crystal, symmetry, case, functional, remark, result
Hf2Pt3Se5Te5, "P1, no. 1", "neutral Te-site vacancy (site 2 of 5), 30-atom supercell", r2SCAN+D3(BJ), -, N(E) within ~0.4 eV of E_F 0.180 states/eV per atom
(1 1 0)-oriented NiO4V surface, "C2/c, no. 15", t_film = 9.0 Å, GGA-PBEsol, -, largest atomic spin magnetic moment 0.669 μB
GaMgPt2, "P6_3/mmc, no. 194", "neutral Ga-site vacancy, 32-atom supercell", GGA-PBEsol, -, N(E) within ~0.4 eV of E_F 0.404 states/eV per atom
GeMg3P4Rb2, "C222, no. 21", "S-for-P substitution, 1-in-16 replacement", DD-RSH-CAM, -, calculated largest energy gap near the Fermi level 1.145 eV; calculated energy gap between occupied and unoccupied states 1.145 eV; net μ_spin per cell 1 μB; largest atomic spin magnetic moment 0.199 μB
Ru3Ga2Al, Cmmm, "(010) surface, 12.7 Å film", r2SCAN+SOC, -, N(E) within ~0.2 eV of E_F 0.941 states/eV per atom
(1 0 0)-oriented BrCl5Cs2Ge surface, "I4mm, no. 107", t_film = 14.7 Å, HSE, -, calculated E_g (direct) 3.286 eV
Ca2Nb3Ru6Ta, "I4mm, no. 107", -, GGA-PBEsol, -, atomic volume 16.8 Å^3/atom
L12 PtNi3, Pm-3m, "Mo substituting for Pt, 1 in 8", r2SCAN+rVV10, -, energy of substitution 1.05 eV
Ta5In, C2/m, "V substituting for Ta (site 1 of 3), 1 in 20", r²SCAN, -, energy of substitution -0.04 eV
Cu3Au-type Ir3Sc, -, "neutral Sc antisite on the Ir site, 32-atom supercell", r²SCAN, -, N(E) within ~0.4 eV of E_F 0.863 states/eV per atom
HfSe4Te, "P2/m, no. 10", "ultrathin sheet, layer count 2", vdW-DF2, -, effective mass of electrons 0.19 m_0
Ag3AuSe2, "R32, no. 155", -, GGA-PBEsol, -, N(E) within ~0.2 eV of E_F 0.068 states/eV per atom; G_H 11.09 GPa; aggregate Young's modulus Y (VRH) 31.61 GPa; elastic constant C11 72.23 GPa; elastic constant C12 58.24 GPa; elastic constant C13 58.48 GPa
HfPt2S2Se4, "C2/m, no. 12", "ultrathin sheet, layer count 2", MS-PBEl, -, electron affinity χ 4.38 eV
MoSTe, Imm2, "sheet, 2 layers", rev-vdW-DF2, -, electron affinity χ 4.21 eV
ScFeRuCP, Cmc21, -, PBEsol+DMFT, -, maximum long-time d-shell magnetic moment in the paramagnetic phase 0.225 μB; maximum equal-time d-shell moment 1.709 μB; quasiparticle mass enhancement factor m*/m_b 1.221
S5Se3Zn8, "R3m, no. 160", "neutral Zn-site vacancy (site 8 of 8), 48-atom supercell", HSE, "doubtful: the run may have ended in a false, metastable or unconverged electronic or spin state", calculated largest energy gap near the Fermi level 2.422 eV; calculated energy gap between occupied and unoccupied states 0.000 eV
AlGaO3, "P6_1, no. 169", -, HSEsol, -, E_onset (α = 10 μm⁻¹) 6.312 eV; reflectance R at λ = 589 nm 5.767 %; optical constant n at 589 nm 1.632; extinction coefficient k at 589 nm 0.000; optical constant n at 193 nm 1.905; extinction coefficient k at 193 nm 0.179
(11-20)-oriented O6Ta2V surface, "P-31m, no. 162", t_film = 7.7 Å, TASK, -, total magnetic moment per atom 0.26 μB per atom
BeCs2O2, "C2/m, no. 12", -, MACE-MPA-0 (machine-learned potential), -, formation energy from the elements -1.88 eV per atom
CaCu4Zn4, I4/m, "(101) surface, 11.4 Å film", HSE03, -, calculated band gap 0.00 eV
Ag4Al7, "P1, no. 1", "Zn-for-Ag substitution (site 2 of 4), 1-in-12 replacement", GGA-PBEsol, -, N(E) within ~0.4 eV of E_F 0.298 states/eV per atom
(11-20)-oriented CuNiSiSr surface, "R3m, no. 160", t_film = 10.1 Å, GGA-PBEsol, -, electron work function 3.46 eV
Au18HfMn2Ta3, "I4mm, no. 107", -, r²SCAN, -, formation energy from the elements 0.04 eV per atom
(1 0 1)-oriented Pt4RhTa5 surface, "P4/mmm, no. 123", t_film = 5.5 Å, HSE, doubtful: it includes the strain energy of another functional's geometry, E_surf 2.71 J m⁻²
Al3Ti2, -, "(100)-cut slab, t_film ≈ 8 Å, surface ∥ parent {110}_cubic", GGA-PBEsol, -, electron work function 3.72 eV
(1 0 1)-oriented CoGe3Ti4 surface, "I4/mcm, no. 140", t_film = 11.0 Å, HISS, doubtful: it includes the strain energy of another functional's geometry, E_surf 1.97 J m⁻²
Al2PtYZn, "I4mm, no. 107", -, HSE, -, N(E) within ~0.4 eV of E_F 0.418 states/eV per atom
(1 0 0)-oriented Mn2TiV6 surface, "C2/m, no. 12", t_film = 4.4 Å, r²SCAN, doubtful, total magnetic moment per atom 1.46 μB per atom
CN2Nb2Ta, "P-6m2, no. 187", -, r2SCAN+SOC, -, N(E) within ~0.4 eV of E_F 0.324 states/eV per atom
CoFe2MnNi2, "P4/mmm, no. 123", -, GGA-PBEsol, -, N(E) within ~0.2 eV of E_F 1.359 states/eV per atom; degree of spin polarisation around E_F 15.62 %; G_H 107.6 GPa; aggregate Young's modulus Y (VRH) 269.8 GPa; elastic constant C11 363.9 GPa; elastic constant C12 31.21 GPa
(1 0 0)-oriented AgAl8 surface, "I4/mmm, no. 139", t_film = 12.8 Å, r2SCAN+SOC, -, N(E) within ~0.2 eV of E_F 0.404 states/eV per atom
In6Ga4As3P5Sb2, Cm, -, r²SCAN, -, atomic volume 26.0 Å^3/atom